First-principles data

Crystal; Space group; System; Theory; Result
NbVO4; Pmc21, No. 26; -; DFT (r2SCAN); magnetization M 0.33 μB/atom
GeBi2Sb2Se7; P-3m1, No. 164; -; rVV10; frequency of the lowest Γ-point optical mode (negative values denote imaginary frequencies) -33.33 cm-1
VSi4C4Sn; Cm, No. 8; -; DFT-PBEsol; magnetization M 0.10 μB/atom
ordered Y3Sc0.5In0.5N4; C2/m, No. 12; -1% biaxial strain in the (001) plane; DFT-PBEsol; volume per atom 13.5 Å^3/atom